Formula; Space group; Case; Method; Remark; Result; lab value
Au₃IrKC₆N₆; P312, #149; -; DFT-r2SCAN; -; density of states within about 0.4 eV of the Fermi level 0.237 states/eV per atom; -
GaAu₄Ca₂Ge₃; P4̄m2, #115; uniaxial strain ε = +1% along [001]; TPSS; -; calculated band gap 0.00 eV; -
BaPd2Si2; P4/nmm; -; DFT-r2SCAN; -; "elastic constant C33 38.48 GPa; elastic constant C44 42.25 GPa; Poisson's ratio (Hill average) 0.254; longitudinal speed of sound in a polycrystal 3.490 km/s; transverse speed of sound in a polycrystal 2.004 km/s; elastic Debye temperature 240.4 K"; -
Zn₅HgSe₂Te₄; P3m1, #156; -; DFT-HSE06; -; calculated smallest direct gap 0.762 eV; -
Li₇Rh; Fm3̄m, #225; [001], [110] shear strain component = +3.38%; optB88-vdW; -; calculated band gap 0.00 eV; -
AuCo₂Lu₂YMg₃; Amm2, #38; -; PET-OMat-S (machine-learned potential); -; bulk modulus 70 GPa; -
Ga4SeS3; Cm; -; rev-vdW-DF2; -; volume 22.7 Å³ per atom; -
Al₂ZnLaGe; I4mm, #107; -; DFT-PBEsol; -; density of states within about 0.2 eV of the Fermi level 0.490 states/eV per atom; -
C22H15I2O6P; P1; -; MGGAC; doubtful; hole mass (harmonic mean over directions) 2.075 m_e; -
Cu₃Ru₂Mo₃; R32, #155; -; MS1; -; formation energy 0.26 eV per atom; -
PtRuCa₂O₆; C2/m, #12; -; WC; -; "density of states within about 0.2 eV of the Fermi level 0.336 states/eV per atom; spin polarisation near the Fermi level -24.73 %; largest spin moment on one atom 1.325 μB"; -
SbRhF₆; R3̄, #148; -; DFT-HSE06; -; calculated band gap 3.41 eV; -
PtPd3Ge2Si2; P4mm; -; PET-OMat-S (machine-learned potential); -; bulk modulus 136 GPa; -
C₁₈H₁₄N₂S₄; P2₁/c, #14; (100) in-plane biaxial strain of -1%; HSE06+D3(BJ); doubtful; mean electron effective mass 2.51 electron masses; -
Ga₄ScY₃O₁₂; Pm, #6; -; DFT-r2SCAN; -; formation energy -2.98 eV per atom; -
VNi3Si2; P-6m2; -; PBEsol+DMFT; -; "largest lasting moment of a d shell in the paramagnet 0.542 μB; largest instantaneous moment of a d shell 1.907 μB; mass enhancement of the quasiparticles 1.421"; -
MnZrO₄; P2₁/c, #14; under 6 GPa pressure; PBEsol+DMFT; -; "largest lasting moment of a d shell in the paramagnet 2.948 μB; largest instantaneous moment of a d shell 3.150 μB"; -
W₂Nb₂CN₂; C2, #5; chemically ordered, C2; r2SCAN+SOC; doubtful: it includes the strain energy of another functional's geometry; formation energy -0.51 eV per atom; -
IrTi₃; P4/mmm, #123; -; DFT-r2SCAN; -; "density of states within about 0.2 eV of the Fermi level 1.445 states/eV per atom; mean Fermi velocity 2.885 10⁵ m/s; shear modulus (Hill average) 70.80 GPa; Young's modulus (Hill average) 187.3 GPa; energy relative to the Pm-3n structure 59.82 meV/atom; Poisson's ratio (Hill average) 0.323"; -
hexagonal Mn3Ge; P63/mmc; +1.5% uniaxial strain along [0001]; DFT-PBEsol; -; net magnetic moment 1.12 μB per atom; unstrained Mn3Ge (D0_22, I4/mmm): saturation moment per atom 0.23 μB (298 K, composition Mn3.4Ge)
PtHf₃; Pm3̄n, #223; -; DFT-r2SCAN; -; bulk modulus 156 GPa; -
Sn₅Fe; I4/mcm, #140; -; PET-OMat-S (machine-learned potential); -; formation energy 0.11 eV per atom; -
UCu2P2; P-3m1; +2.25% biaxial strain in the (10-10) plane; AM05; -; net magnetic moment 0.40 μB per atom; -
NpGa3; P4/mmm; -; DFT (LDA); not the ground state; net magnetic moment 0.00 μB per atom; -